First-principles data

crystal; space group; case; functional; ionization potential [eV]
LiO2; Pbca; (001) surface, 7.4 Å film; SCAN; 5.38